At the PBEsol+D3(BJ) level, Mg₃PBr₃ (Pm, no. 6) (in the unit cell of Mg₃PCl₃) shows a calculated smallest direct gap of 1.907 eV.

At the HISS+SOC level, BeHgS₂ (I4̄2d, no. 122) shows a calculated smallest direct gap of 2.943 eV.

At the revPBE0 level, Rb₂H₂SSe (Pm, no. 6) shows a calculated smallest direct gap of 4.828 eV.

According to HSE06+D3(BJ), SiSe2 (Ibam) (at 6 GPa) has a calculated smallest direct gap of 2.401 eV.

According to evGW0@r2SCAN, SrCd₂PbTeSe₃ (Pm, no. 6) has a calculated smallest direct gap of 2.370 eV.

At the LDA level, magnesium zirconate (MgZrO₃) (R3c, no. 161) shows a calculated smallest direct gap of 4.787 eV.

At the SCAN0 level, Mg₂GeSiP₄ (I4̄, no. 82) shows a calculated smallest direct gap of 2.892 eV.

At the HISS level, stannite-type CZGS (+2.4% strain along [001], no Poisson relaxation) shows a calculated smallest direct gap of 2.316 eV, an energy relative to the unstrained cell of 3.630 meV/atom and a uniaxial stress, positive in tension of 2.556 GPa. In the lab, unstrained Cu2ZnGeS4 (stannite, I-42m) shows a band gap of 2.25 eV (300 K, direct).

According to DD-PBE0, bismuth oxyselenide (Bi₂O₂Se) (I4/mmm, no. 139) (applied [100]–[001] shear of +3.6%) has a calculated smallest direct gap of 1.772 eV.

At the optB86b-vdW level, PtSn3S8 (R-3m) shows a calculated smallest direct gap of 1.072 eV.

At the LDA level, KNa2Sb (Fm-3m) (+0.8% biaxial strain in the (001) plane) shows a calculated smallest direct gap of 0.868 eV. Measurements on KNa2Sb (cubic, Fm-3m) find a band gap of 1.0 eV (p-type photocathode).

According to r2SCAN0, BeCN₂ (I4̄2d, no. 122) (under 12 GPa) has a calculated smallest direct gap of 6.757 eV.

According to PBEsol, CdZn₆Te₇ (R3m, no. 160) has a calculated smallest direct gap of 0.930 eV.

According to LDA, Mg₂CdHgZn₂Te₆ (P2, no. 3) (+2.4% equibiaxial strain in (001), other strain components zero) (remark: doubtful: the gap is so narrow that the bands may be crossed or inverted) has a calculated smallest direct gap of 0.202 eV.

According to rSCAN, Mg2CdZnTe4 (P-4m2) (at 1.5 GPa) has a calculated smallest direct gap of 2.087 eV.

At the PBEsol+D3 level, arsenic(III) selenide (As₂Se₃) (R3̄m, no. 166) ((0001) plane strained biaxially by +1.2%) shows a calculated smallest direct gap of 0.378 eV. In experiments on unstrained As2Se3 (phase not stated), the smallest direct gap is 2.2 eV (single crystal, optical absorption and photoconduction).